DFT results

HSE06 ΔSCF on r2SCAN geometries predicts that a vacancy of Ca next to interstitial H in CaF2 [Fm-3m] (charge -1, atom: Ca with 8 F at 2.25 to 2.41 Å, 3.8 Å from the defect) (remark: such values missed their lab check, which had only other elements) has a ΔEB(Ca 2p) relative to the perfect crystal of -0.71 eV.